{"compound": "clean W(110)", "system": "tetrakis(dimethylamido)hafnium adsorbed on a full inhibitor layer of benzenethiol (bound by PhSH → C6H5S* + ½ H2; 2.0 per nm²), less one molecule per cell,, 1.48 nm² of surface per supercell", "method": "transition-state theory on optB88-vdW//r2SCAN+rVV10", "remark": "not checked against measurements; with estimated vibrations", "kB T² d ln k_des/dT for molecular desorption at 250 °C [eV]": 2.03, "log10 of the rate constant for non-dissociative desorption in s⁻¹ at 150 °C": -0.5, "log10 of the rate constant for non-dissociative desorption in s⁻¹ at 250 °C": 4.1, "log10 of the rate constant for non-dissociative desorption in s⁻¹ at 350 °C": 7.2}